We ran r2SCAN meta-GGA on BaGa2(P2O7)2 (space group P-1) and found that its elastic constant C44 is 50.8 GPa, its elastic constant C55 is 42.5 GPa, its elastic constant C66 is 56.3 GPa, its elastic constant C14 is -2.6 GPa, its elastic constant C15 is 9.3 GPa and its elastic constant C16 is -1.0 GPa.

We ran r2SCAN meta-GGA on HfCrMn (space group Imma) and found that its absolute value of the spin moment μS at the Cr site (SOC included) is 2.55 μ_B, its absolute value of the spin moment μS at the Mn site (SOC included) is 2.87 μ_B and its net spin moment μS from a spin-orbit calculation is 0.05 μB per formula unit.

We ran r2SCAN meta-GGA on PdPtAl2 (space group P2_1) and found that its λ_dip (reflectance) is 520 nm and its reflectance at the dip is 42 %.

We ran r2SCAN meta-GGA on Ti3NbN4 (space group Pm-3m) and found that its optical absorption per unit volume of a small spherical particle in water between 400 and 700 nm is 49 μm²/μm³ and its optical absorption per unit volume of a small spherical particle in water between 700 and 1350 nm is 1.1 μm²/μm³.

When AcMg2In2 (space group I4/mmm) is calculated with r2SCAN meta-GGA, the average volume per atom is 28.0 Å³ per atom.

We ran r2SCAN meta-GGA on CaTiPd2 (space group P4/mmm) and found that its resistivity–mean free path product along the worst axis is 18.3 ×10⁻¹⁶ Ω m².

We ran r2SCAN meta-GGA on Hf2InP (space group R-3m) and found that its reflectivity for light of wavelength 450 nm is 54 %, its reflectivity for light of wavelength 550 nm is 55 %, its reflectivity for light of wavelength 633 nm is 53 % and its reflectivity for light of wavelength 650 nm is 54 %.

We ran r2SCAN shifted to the HSE06 gap on K3PrDy2O6 (space group C2/m) and found that its refractive index n (λ → ∞) is 1.82, its electronic dielectric constant is 3.31, its refractive index at 589 nm is 1.85, its birefringence in the long-wavelength limit is 0.082, its birefringence at 589 nm is 0.088 and its Abbe number is 39.